Relaxed structures from a DFT study of these cases:
- cleavage on the (100) plane of Mo2C (Pbcn); ζ-Fe2N-type structure, axes a < c < b
- the (100) surface of Mo2C (Pbcn); ζ-Fe2N-type structure, axes a < c < b, a cut that shares one atomic plane's atoms between the two sides, with C outermost on both sides

They can include metastable forms, forms that only their symmetry keeps from distorting, and reference structures, such as a clean host or a free molecule. Many lattices were held, and may come from another functional. Learned potentials proposed many of the starting structures, and made any amorphous part.

A slab (16 C and 32 Mo atoms), relaxed in r2SCAN with the first 12 atoms held:
48
Lattice="5.2113 0 0 0 6.0528 0 0 0 30.2" pbc="T T F"
C 1.303 0.741 13.334
C 3.908 5.312 13.334
Mo 3.02 0.738 14.537
Mo 0.414 2.289 14.491
Mo 3.02 3.764 14.491
Mo 0.414 5.315 14.537
C 3.908 2.286 15.695
C 1.303 3.767 15.695
Mo 4.797 0.738 16.853
Mo 2.192 2.289 16.898
Mo 4.797 3.764 16.898
Mo 2.192 5.315 16.853
C 3.919 2.226 6.479
C 1.314 3.827 6.479
Mo 2.211 2.346 7.417
Mo 4.816 3.707 7.417
Mo 4.743 0.765 7.507
Mo 2.137 5.288 7.507
C 1.289 0.776 8.585
C 3.895 5.277 8.585
Mo 2.998 0.754 9.817
Mo 0.411 2.286 9.762
Mo 3.017 3.767 9.762
Mo 0.393 5.299 9.817
C 3.907 2.279 10.968
C 1.302 3.773 10.968
Mo 4.795 0.735 12.132
Mo 2.189 5.318 12.132
Mo 2.183 2.287 12.167
Mo 4.789 3.765 12.167
C 1.302 0.747 18.064
C 3.907 5.306 18.064
Mo 0.412 2.31 19.218
Mo 3.018 3.742 19.218
Mo 3.028 0.721 19.268
Mo 0.422 5.332 19.268
C 3.908 2.274 20.407
C 1.303 3.779 20.407
Mo 4.766 0.744 21.612
Mo 2.16 5.309 21.612
Mo 2.199 2.3 21.653
Mo 4.805 3.752 21.653
C 1.291 0.767 22.859
C 3.897 5.286 22.859
Mo 0.334 2.354 23.785
Mo 2.939 3.699 23.785
Mo 3.088 0.864 23.855
Mo 0.482 5.189 23.855

A slab (16 C and 32 Mo atoms), relaxed in r2SCAN with the first 16 atoms held:
48
Lattice="5.2113 0 0 0 6.0528 0 0 0 31.4" pbc="T T F"
Mo 4.797 0.738 13.334
Mo 2.192 5.315 13.334
Mo 2.192 2.289 13.379
Mo 4.797 3.764 13.379
C 1.303 0.741 14.537
C 3.908 5.312 14.537
Mo 3.02 0.738 15.741
Mo 0.414 2.289 15.695
Mo 3.02 3.764 15.695
Mo 0.414 5.315 15.741
C 3.908 2.286 16.898
C 1.303 3.767 16.898
Mo 4.797 0.738 18.056
Mo 2.192 2.289 18.102
Mo 4.797 3.764 18.102
Mo 2.192 5.315 18.056
Mo 2.958 3.748 6.382
Mo 2.906 0.662 6.508
Mo 0.779 2.016 6.489
C 3.98 2.255 7.293
C 1.26 3.795 7.382
Mo 4.844 3.745 8.637
Mo 2.175 5.313 8.552
Mo 4.788 0.844 8.698
Mo 2.232 2.271 8.712
C 1.315 0.725 9.835
C 3.91 5.293 9.763
Mo 3.03 0.719 11.023
Mo 0.414 2.303 10.965
Mo 3.027 3.773 10.968
Mo 0.403 5.322 11.026
C 3.903 2.289 12.17
C 1.309 3.776 12.177
C 1.296 0.739 19.243
C 3.915 5.312 19.262
Mo 3.015 0.763 20.428
Mo 0.421 2.259 20.439
Mo 3.015 3.788 20.433
Mo 0.404 5.32 20.493
C 3.876 2.243 21.642
C 1.347 3.791 21.655
Mo 4.829 0.689 22.728
Mo 2.088 2.161 22.746
Mo 4.787 3.789 22.69
Mo 2.312 5.225 22.921
C 1.271 0.821 24.03
C 4.015 5.225 24.033
Mo 0.605 5.256 24.814

A slab (16 C and 32 Mo atoms), relaxed in r2SCAN with the first 12 atoms held:
48
Lattice="5.2113 0 0 0 6.0528 0 0 0 30.2" pbc="T T F"
C 1.303 0.741 13.334
C 3.908 5.312 13.334
Mo 3.02 0.738 14.537
Mo 0.414 2.288 14.491
Mo 3.02 3.764 14.491
Mo 0.414 5.315 14.537
C 3.908 2.285 15.695
C 1.303 3.767 15.695
Mo 4.797 0.738 16.853
Mo 2.192 2.288 16.898
Mo 4.797 3.764 16.898
Mo 2.192 5.315 16.853
C 3.499 1.577 6.698
C 0.893 4.475 6.698
Mo 5.026 0.319 7.258
Mo 2.42 5.734 7.258
Mo 1.935 2.639 7.458
Mo 4.541 3.413 7.458
C 1.374 0.832 8.583
C 3.979 5.221 8.583
Mo 0.424 2.283 9.768
Mo 3.03 3.77 9.768
Mo 3.056 0.666 9.853
Mo 0.451 5.387 9.853
C 3.887 2.276 10.947
C 1.281 3.776 10.947
Mo 4.79 0.746 12.135
Mo 2.184 5.306 12.135
Mo 2.192 2.295 12.188
Mo 4.797 3.757 12.188
C 1.301 0.749 18.067
C 3.907 5.304 18.067
Mo 0.415 2.312 19.221
Mo 3.021 3.741 19.221
Mo 3.028 0.722 19.269
Mo 0.423 5.331 19.269
C 3.911 2.274 20.409
C 1.305 3.779 20.409
Mo 4.771 0.744 21.612
Mo 2.165 5.309 21.612
Mo 2.204 2.303 21.66
Mo 4.81 3.749 21.66
C 1.294 0.767 22.86
C 3.9 5.286 22.86
Mo 0.333 2.356 23.785
Mo 2.938 3.697 23.785
Mo 3.091 0.858 23.856
Mo 0.485 5.194 23.856

A slab (16 C and 32 Mo atoms), relaxed in r2SCAN with the first 16 atoms held:
48
Lattice="5.2113 0 0 0 6.0528 0 0 0 31.4" pbc="T T F"
Mo 4.797 0.738 13.334
Mo 2.192 5.315 13.334
Mo 2.192 2.289 13.379
Mo 4.797 3.764 13.379
C 1.303 0.741 14.537
C 3.908 5.312 14.537
Mo 3.02 0.738 15.741
Mo 0.414 2.289 15.695
Mo 3.02 3.764 15.695
Mo 0.414 5.315 15.741
C 3.908 2.286 16.898
C 1.303 3.767 16.898
Mo 4.797 0.738 18.056
Mo 2.192 2.289 18.102
Mo 4.797 3.764 18.102
Mo 2.192 5.315 18.056
Mo 0.462 2.15 6.455
Mo 0.542 5.557 6.472
Mo 2.893 0.676 6.557
C 3.9 2.291 7.354
C 1.225 3.83 7.382
Mo 2.161 2.305 8.546
Mo 4.821 0.664 8.592
Mo 2.184 5.278 8.583
Mo 4.735 3.667 8.697
C 1.332 0.747 9.784
C 3.911 5.277 9.827
Mo 0.409 2.308 10.935
Mo 3.016 0.725 11.024
Mo 3.038 3.788 11.017
Mo 0.408 5.343 11.045
C 3.919 2.273 12.163
C 1.294 3.766 12.17
C 1.297 0.739 19.242
C 3.913 5.313 19.262
Mo 3.011 0.762 20.43
Mo 0.421 2.26 20.439
Mo 3.012 3.787 20.433
Mo 0.401 5.32 20.493
C 3.877 2.243 21.643
C 1.346 3.792 21.655
Mo 4.829 0.689 22.726
Mo 2.089 2.162 22.746
Mo 4.787 3.792 22.689
Mo 2.315 5.225 22.917
C 1.272 0.819 24.027
C 4.015 5.228 24.033
Mo 0.605 5.254 24.812

A slab (16 C and 32 Mo atoms), relaxed in r2SCAN with the first 14 atoms held:
48
Lattice="5.2113 0 0 0 6.0528 0 0 0 31.4" pbc="T T F"
C 3.908 2.285 13.334
C 1.303 3.767 13.334
Mo 4.797 0.738 14.491
Mo 2.191 2.288 14.537
Mo 4.797 3.764 14.537
Mo 2.191 5.315 14.491
C 1.303 0.741 15.695
C 3.908 5.312 15.695
Mo 3.02 0.738 16.898
Mo 0.414 2.288 16.853
Mo 3.02 3.764 16.853
Mo 0.414 5.315 16.898
C 3.908 2.285 18.056
C 1.303 3.767 18.056
C 1.373 0.703 6.541
Mo 0.443 2.207 7.489
Mo 0.342 5.338 7.521
Mo 3.033 0.581 7.588
Mo 3.135 3.899 7.551
C 3.862 2.272 8.531
C 1.302 3.775 8.542
Mo 4.797 0.765 9.769
Mo 2.166 2.265 9.781
Mo 4.798 3.761 9.811
Mo 2.178 5.295 9.763
C 1.295 0.743 10.977
C 3.907 5.301 10.974
Mo 0.412 2.3 12.12
Mo 3.021 3.752 12.128
Mo 3.02 0.735 12.159
Mo 0.406 5.317 12.169
Mo 4.805 0.736 19.22
Mo 2.191 5.318 19.231
Mo 2.19 2.3 19.262
Mo 4.799 3.753 19.269
C 1.304 0.751 20.415
C 3.916 5.309 20.412
Mo 3.033 0.758 21.627
Mo 0.413 2.291 21.579
Mo 3.045 3.787 21.609
Mo 0.414 5.287 21.621
C 3.909 2.277 22.848
C 1.349 3.78 22.858
Mo 2.076 2.153 23.839
Mo 2.178 5.472 23.801
Mo 4.869 0.714 23.868
Mo 4.768 3.845 23.9
C 3.838 5.349 24.849
